[DFT (r2SCAN)] In3NP2 in Imm2, (1 0 0) facet, 7.9 Å film: ionization energy = 5.43 eV
[rev-vdW-DF2] ordered PtSSe0.5Te0.5 in Cm, neutral selenium-on-tellurium antisite defect (site 2 of 2), 36-atom cell: DOS within ~0.4 eV of E_F = 0.207 states/eV per atom
[DFT (r2SCAN)] AuCu2GaS4 in I-42m, arsenic-on-sulfur substitution, 1 in 16: lattice parameter along the a axis = 5.417 Å, c = 10.50 Å, average nearest-neighbor distance at the 4-coordinate dopant site = 2.416 Å, relative change in mean atomic volume = 0.734 %
[PET-MAD-S 1.6 (machine-learned potential)] CuCdHgAlS4 in I-4: average volume per atom = 21.7 Å³ per atom
[MGGAC] CaSn2 in R-3m: DOS within ~0.4 eV of E_F = 0.209 states/eV per atom
[DFT (PBEsol)] Zr2PtNi2 in P4/mbm: average volume per atom = 15.4 Å³ per atom
[DFT (r2SCAN)] TaNbRu4Co2 in P4/mmm: lattice parameter along the a axis = 3.795 Å, c = 7.563 Å
[DFT (LDA)] Sc3Bi2Se in C2/m, Mo substituting for Bi (site 2 of 3), 1 in 12 (remark: doubtful: it includes the strain energy of another functional's geometry): substitution energy = 3.09 eV